crystal & system & method & remark & result \\
\hline
hydroxylated m-HfO$_{2}$($\bar{1}$11) with 2.3 terminal OH, 2.3 bridging OH and 2.3 H$_{2}$O per nm² & reaction O-H* + WF6 → O-WF5* + HF (first ligand exchange), 1.31 nm² cell & r²SCAN+rVV10 & includes a rearrangement of the surface & ΔZPE of adsorption prior to reaction 0.06 eV \\
(101)-oriented α-cristobalite SiO$_{2}$ with 4.9 single surface silanol groups per square nanometer & etch step (*NH)SiF3 + HF(g) → *NH2 + SiF4(g) (HF breaking the last Si-N back bond), 1.63 nm² cell & r²SCAN+rVV10 & the reference surface relaxed to a lower form & zero-point vibrational energy (ZPVE) correction to the pre-reaction adsorption energy 0.09 eV; ZPVE term in ΔE$_{r}$ (sep. reactants → sep. products) 0.08 eV \\